First-principles data

Q: What does r2SCAN give for V₆GaSi (Amm2)?
A: The electric field gradient Vzz at Ga is 1.98 ×10²¹ V/m², the gallium electric field gradient (EFG) asymmetry parameter is 0.02, the Ga quadrupolar coupling constant CQ (absolute value) is 8.18 MHz, the position of the highest-frequency peak in the gallium NQR spectrum is 4.09 MHz, the electric field gradient Vzz at Si is -0.72 ×10²¹ V/m² and the silicon electric field gradient (EFG) asymmetry parameter is 0.28.

Q: What does HSE06 give for Tl₂TbHoSe₄ (P2/m) (remark: 4f levels left out)?
A: The calculated Eg (direct) is 1.81 eV, the calculated band gap including spin-orbit coupling is 1.64 eV and the calculated lowest direct energy gap with spin–orbit effects is 1.76 eV.

Q: What does r2SCAN give for Sc₂HfP (Cmcm)?
A: The 450 nm reflectance is 41 %, the 550 nm reflectance is 51 %, the 633 nm reflectance is 50 % and the 650 nm reflectance is 49 %.

Task: estimate the r²SCAN+U result for MgFeV(P₂O₇)₂ (P1).
Answer: average QTAIM atomic volume of Mg 5.4 Å3, average QTAIM atomic volume of Fe 7.7 Å3, average QTAIM atomic volume of V 8.2 Å3, average QTAIM atomic volume of P 2.8 Å3 and average QTAIM atomic volume of O 15.9 Å3